Simulation summary

r2SCAN run on Ca₃CrN₃ (Cmcm, no. 63) finished: E(VB) − E(VB−1) in the spin channel of the valence-band maximum = 0.64 eV
r2SCAN run on Rb₂KYbF₆ (P2₁/c, no. 14) finished: E(VB) − E(VB−1) in the spin channel of the valence-band maximum = 0.00 eV, E_VBM − E_VBM(opposite spin) = 0.98 eV
r2SCAN run on AgHfGeO₅ (C2/c, no. 15) finished: E(VB) − E(VB−1) in the spin channel of the valence-band maximum = 0.00 eV
r2SCAN run on ScPuF₆ (Fm3̄m, no. 225) finished: E(VB) − E(VB−1) in the spin channel of the valence-band maximum = 0.23 eV
r2SCAN+U+rVV10 run on Ni₃O(OH)₄ (P3̄m1, no. 164) finished: E(VB) − E(VB−1) in the spin channel of the valence-band maximum = 0.00 eV
r2SCAN+U+rVV10 run on In₂GaCrBr₆ (R3̄, no. 148) finished: E(VB) − E(VB−1) in the spin channel of the valence-band maximum = 0.21 eV
r2SCAN+U run on Li₃Co₃CrO₈ (C2/m, no. 12) finished: E(VB) − E(VB−1) in the spin channel of the valence-band maximum = 0.00 eV
r2SCAN+U+rVV10 run on KWCl₆ (C2/c, no. 15) finished: E(VB) − E(VB−1) in the spin channel of the valence-band maximum = 0.00 eV
r2SCAN run on SrMn2S4 (Fdd2) finished: E(VB) − E(VB−1) in the spin channel of the valence-band maximum = 0.11 eV
r2SCAN+U run on MgFeF₅ (C2/c, no. 15) finished: E(VB) − E(VB−1) in the spin channel of the valence-band maximum = 0.02 eV
r2SCAN run on CuMg₂WO₆ (P1, no. 1) finished: E(VB) − E(VB−1) in the spin channel of the valence-band maximum = 0.34 eV
r2SCAN run on stannite Cu₂FeSnS₄ finished: E(VB) − E(VB−1) in the spin channel of the valence-band maximum = 0.44 eV
r2SCAN run on PbFePtO₆ (P3̄, no. 147) finished: E(VB) − E(VB−1) in the spin channel of the valence-band maximum = 0.03 eV
r2SCAN run on CaZrIrO₆ (P3̄1c, no. 163) finished: E(VB) − E(VB−1) in the spin channel of the valence-band maximum = 0.00 eV
r2SCAN+U run on Li₄CoFe₃(PO₄)₄ (Pm, no. 6) finished: E(VB) − E(VB−1) in the spin channel of the valence-band maximum = 0.04 eV, E_VBM − E_VBM(opposite spin) = 0.06 eV
r2SCAN+U run on Li3Ni3IO8 (R-3m) finished: E(VB) − E(VB−1) in the spin channel of the valence-band maximum = 0.00 eV
r2SCAN run on Fr₂KYbF₆ (Fm3̄m, no. 225) finished: E(VB) − E(VB−1) in the spin channel of the valence-band maximum = 0.00 eV, E_VBM − E_VBM(opposite spin) = 0.96 eV
r2SCAN+U run on Fe₂Ti₃P₆O₂₄Te (P1, no. 1) finished: E(VB) − E(VB−1) in the spin channel of the valence-band maximum = 0.15 eV, E_VBM − E_VBM(opposite spin) = 1.97 eV
r2SCAN+U run on Mn4O(PO4)2 (P21/c) finished: E(VB) − E(VB−1) in the spin channel of the valence-band maximum = 0.00 eV
r2SCAN run on LaPd₂F₈ (C2/m, no. 12) finished: E(VB) − E(VB−1) in the spin channel of the valence-band maximum = 0.45 eV
r2SCAN run on Tl2AcMnO6 (P1) finished: E(VB) − E(VB−1) in the spin channel of the valence-band maximum = 0.71 eV
r2SCAN+U run on HgCoV₂O₇ (C2, no. 5) finished: E(VB) − E(VB−1) in the spin channel of the valence-band maximum = 0.13 eV
r2SCAN+U run on ordered Ba₂CrW₀.₅Mo₀.₅O₆ (R3̄m, no. 166) finished: E(VB) − E(VB−1) in the spin channel of the valence-band maximum = 0.34 eV
r2SCAN run on CaCuF₆ (C2/m, no. 12) finished: E(VB) − E(VB−1) in the spin channel of the valence-band maximum = 0.41 eV